Computed values

Compound & Symmetry & System & Theory & Remark & Result \\
\hline
MgCd$_{5}$S$_{4}$Te$_{2}$ & Cm & Au$_{\mathrm{Cd}}$ (site 3 of 5), on 1 of 15 sublattice sites & r²SCAN+D3(BJ) & doubtful & substitution energy 1.97 eV \\
Mg$_{8}$YAg$_{4}$ & C2/m & Zn$_{\mathrm{Mg}}$ (12-fold site), on 1 of 16 sublattice sites & HSE & - & density of states within about 0.4 eV of the Fermi level 0.408 states/eV per atom \\
Zr$_{5}$Ge$_{3}$O & P6$_{3}$/mcm & V$_{\mathrm{Zr}}^{0}$ (17-fold site), 36 atoms/cell & HSE & - & density of states within about 0.4 eV of the Fermi level 0.327 states/eV per atom \\
Hf2GeAs3 & P-4m2 & - & vdW-DF3-opt1 & - & density of states within about 0.4 eV of the Fermi level 0.317 states/eV per atom \\
Y$_{4}$CS$_{3}$ & I4/mmm & I$_{\mathrm{S}}$ (site 1 of 2), on 1 of 12 sublattice sites & r²SCAN & - & density of states within about 0.4 eV of the Fermi level 0.315 states/eV per atom \\
chalcopyrite CuAlSe$_{2}$ & - & Ti$_{\mathrm{Cu}}$, on 1 of 10 sublattice sites & r²SCAN & doubtful: the moment doesn't fit the electron count, so bands are partly filled on this k-mesh & net spin moment of the cell 2.695 μB; largest spin moment on one atom 1.727 μB \\
(111)-oriented Sr$_{2}$Rh surface & Fm$\bar{3}$m & 8.3-Å-thick slab & HISS & - & density of states within about 0.2 eV of the Fermi level 0.815 states/eV per atom \\
ScRhGa$_{5}$ & P4/mmm & V$_{\mathrm{Rh}}^{0}$, 28-atom supercell, referenced to the pure elements & r²SCAN & - & defect formation energy 2.38 eV \\
LiBi$_{3}$O$_{4}$At$_{2}$ & Amm2 & - & PET-MAD-S 1.6+D3(BJ) (machine-learned potential) & without LO-TO splitting & top optical phonon 519 cm⁻¹ \\
Cu$_{2}$AgInTiSe$_{4}$ & P$\bar{4}$2m & - & SCAN & doubtful: the cell and its end members may not have kept one structure & energy of mixing from Ag3InTiSe4 and Cu3InTiSe4 in the P-43m structure -24.63 meV/atom \\
Sc4InN3 & P63/mmc & - & OFR2 & - & density of states within about 0.4 eV of the Fermi level 0.256 states/eV per atom \\
(100)-oriented AgZn$_{2}$AlSe$_{4}$ surface & I$\bar{4}$2m & 8.6-Å-thick slab & HSE & - & electron affinity 4.28 eV \\